At the r2SCAN level, rhombohedral Sb shows a density of states within about 0.2 eV of the Fermi level of 0.053 states/eV per atom.

At the PBEsol level, fcc Rh(110) surface (6.7 Å thin film) shows a density of states within about 0.2 eV of the Fermi level of 1.822 states/eV per atom.